## β-Si3N4(0001) with 6.0 NH2 and 6.0 NH per nm², N atom (in AlClH2N; bonded to 2 H and Al; accepting an H bond from N, donating an H bond to N) of the adsorbed product of the step N-AlMeCl* + NH3 → N-AlCl(NH2)* + CH4 (earlier: AlMe2Cl monomer binds at N-H and loses Me as CH4), coverage 0.67 per nm²
r2SCAN on r2SCAN+rVV10 geometries results
remark: the product may have lower forms
Bader charge of N (ground state): -1.59 e
Bader charge of N (with the core hole, counting its charge): -1.39 e
adsorbate's gain of Bader electrons with the core hole (which overstates the charge transfer): 0.21